With GGA-PBEsol, we obtain for a (1 0 0)-oriented surface of Er1 Ru2 Si2 in I4/mmm, no. 139 (film thickness 4.1 Å) a surface energy of 2.3 J/m2.
With BEEF-vdW, we obtain for a V$_5$GaAl$_2$(100) slab in I4/mmm, tetragonal (5.5 Å thin film) (remark: doubtful: it includes the strain energy of another functional's geometry) a surface energy of 2.1 J/m2.
With MS0, we obtain for N-site C (C$_{N}$) (next to 2 Al, 3 In and 1 Sc) in ScIn$_2$AlN$_4$ in P2/m, monoclinic (1/16 substitution) a calculated gap between filled and empty levels of 0.000 eV.
With PET-OMat-S (machine-learned potential), we obtain for Co substituting for Ni (5-fold site) in Sr2CuNi3Sb4 in C222 (1 in 9) a substitution energy of 0.5 eV.